* NH2-terminated α-cristobalite SiO2(101) at 4.9 NH2 nm⁻², etch step (*O)SiF3 + Cl2(g) → *OCl + SiClF3(g) (Cl2 breaking the last Si-O back bond; once the site has reacted with 2 HF), lateral cell size: 1.63 nm²: r²SCAN+rVV10 (remark: the surface is metastable, as it has a lower form) barrier ZPE correction (referenced to the adsorbed initial state) -0.02 eV, zero-point energy correction to the TS energy with respect to the isolated reactants 0.01 eV, ZPE(adsorbed reactant state) − ZPE(separated reactants) 0.02 eV, vibrational zero-point energy of the separated products relative to that of the separated reactants -0.02 eV
* H-terminated Si(110) (one H per surface Si atom), etch step (*Si)(*SiH)2Si(CH3) + HF(g) → (*Si)(*SiH)SiF(CH3) + *SiH2 (HF breaking the Si-Si chain bond), lateral cell size: 1.25 nm²: r²SCAN+rVV10 barrier ZPE correction (referenced to the adsorbed initial state) -0.10 eV, zero-point energy correction to the TS energy with respect to the isolated reactants -0.05 eV, ZPE(adsorbed reactant state) − ZPE(separated reactants) 0.05 eV, zero-point energy correction to the reaction energy relative to the separated reactants 0.06 eV
* amorphous Al2O3 (7.2 OH/nm²), etch step *Al + *OH + HI(g) → *Al-I + H2O(g) (HI turning OH into H2O), in-plane supercell area: 1.11 nm2: r²SCAN+rVV10 (remark: one patch of a glass that a learned potential made; other bonds change too; the saddle covers only a later part of the step; the surface is metastable, as it has a lower form) ZPVE correction to the energy barrier measured from the first point of the pathway 0.00 eV, ZPE correction to the transition-state energy (vs. separated reactants) 0.19 eV